Simulation summary

Boltzmann equation in r²SCAN gives VSe (P63/mmc) an average frequency-normalised phonon broadening at 300 K at the r2SCAN level of 0.6 %.

Boltzmann equation in r²SCAN gives barium manganese oxide (BaMnO3) (Pnma) (temperature: 300) an average frequency-normalised phonon broadening at 300 K at the r2SCAN level of 2.0 % and an off-diagonal fraction κOD/κL at 300 K (BTE, r2SCAN) of 4.09 %.

Boltzmann equation in r²SCAN gives terbium gallium oxide (Tb4Ga2O9) (P21/c) (temperature: 300) an average frequency-normalised phonon broadening at 300 K at the r2SCAN level of 4.3 % and an off-diagonal share of κ_lat at 300 K with the r2SCAN meta-GGA of 38 %.

Boltzmann equation in r²SCAN gives zinc technetium oxide (ZnTcO3) (R3c) (temperature: 300) an average frequency-normalised phonon broadening at 300 K at the r2SCAN level of 3.1 % and an off-diagonal fraction κOD/κL at 300 K (BTE, r2SCAN) of 9.86 %.